First-principles data

r²SCAN run on Pb4 S2 Se3 Sn2 Te1 (space group C2, No. 5) (remark: doubtful: the cell and its end members may not have kept one structure) finished: mixing energy relative to Pb2SnSSe2 and Pb2SnSTe2 in the Imm2 structure = 6.559 meV atom⁻¹